vdW-DF-cx gives Cr6GaP (Pm-3, #200) an average DOS within approximately ±0.2 eV of the Fermi level of 0.664 states/eV per atom.
hybrid DFT (HSE06) predicts that Ba4PTe2Br (I4/mmm, #139) has a theoretical density of 4.641 g cm⁻³, an average nearest-neighbor distance ⟨dNN⟩ of 3.304 Å, a lattice parameter a of 6.829 Å, a unit-cell parameter c of 14.05 Å and an average distance from the P site to its 6 nearest neighbors of 3.311 Å.